oxygen vacancy in amorphous mixed Ga–Zn oxide, metal ratio Ga:Zn = 2:1, realization no. 3 of the 168-atom cell | DD-PBE0 (remark: a learned potential made the glass; not checked against measurements) | E_m (long-range, from the deepest site), q = +2 1.87 eV
interstitial H in amorphous In-Ga-Zn oxide (In:Ga:Zn = 1:1:2), 162-atom sample no. 5 | DD-PBE0 (remark: a learned potential made the glass; the activation energy is too high, to judge by measurements) | E_m (long-range, from the deepest site), q = +1 1.28 eV
hydrogen interstitial defect in amorphous In-Ga-Zn oxide of metal composition In:Ga:Zn = 3:2:1, realization no. 5 of the 174-atom cell | HSE06 (relaxed in HSE06) (remark: a learned potential made the glass; the activation energy is too high, to judge by measurements) | E_m (long-range, from the deepest site), q = +1 1.01 eV
V_O in a-InGaZnO4, realization no. 2 of the 168-atom cell | r²SCAN (remark: a learned potential made the glass; not checked against measurements) | E_m (long-range, from the deepest site), q = +2 1.15 eV
hydrogen interstitial defect in amorphous In-Ga-Zn oxide of metal composition In:Ga:Zn = 10:1:1, realization no. 1 of the 177-atom cell | DD-PBE0 (remark: a learned potential made the glass; the activation energy is too high, to judge by measurements; the highest saddle's energy is only estimated) | E_m (long-range, from the deepest site), q = +1 1.74 eV
H_i in a-In-Ga-O (In:Ga = 2:1), realization no. 5 of the 180-atom cell | HISS (remark: a learned potential made the glass; the activation energy is too high, to judge by measurements; the highest saddle's energy is only estimated) | E_m (long-range, from the deepest site), q = +1 1.33 eV
H_i in a-In-Ga-O (In:Ga = 1:5), realization no. 7 of the 180-atom cell | HSE06 (relaxed in HSE06) (remark: a learned potential made the glass; the activation energy is too high, to judge by measurements) | E_m (long-range, from the deepest site), q = +1 1.39 eV
hydrogen interstitial defect in amorphous In-Ga-Zn oxide of metal composition In:Ga:Zn = 3:1:1, realization no. 6 of the 168-atom cell | HISS (remark: a learned potential made the glass; the activation energy is too high, to judge by measurements) | E_m (long-range, from the deepest site), q = +1 1.38 eV
H_i in a-Ga-Zn-O (Ga:Zn = 1:5), realization no. 6 of the 150-atom cell | DD-PBE0 (remark: a learned potential made the glass; the activation energy is too high, to judge by measurements) | E_m (long-range, from the deepest site), q = +1 1.45 eV
O vacancy in amorphous In–Ga–Zn–O with a cation ratio In:Ga:Zn of 1:3:2, realization no. 5 of the 168-atom cell | r²SCAN (remark: a learned potential made the glass; not checked against measurements) | E_m (long-range, from the deepest site), q = +2 1.59 eV
H_i in a-Ga-Zn-O (Ga:Zn = 5:1), realization no. 7 of the 174-atom cell | DD-PBE0 (remark: a learned potential made the glass; the activation energy is too high, to judge by measurements) | E_m (long-range, from the deepest site), q = +1 1.24 eV
hydrogen interstitial defect in amorphous In-Ga-Zn oxide of metal composition In:Ga:Zn = 1:3:6, realization no. 1 of the 154-atom cell | DD-PBE0 (remark: a learned potential made the glass; the activation energy is too high, to judge by measurements) | E_m (long-range, from the deepest site), q = +1 1.39 eV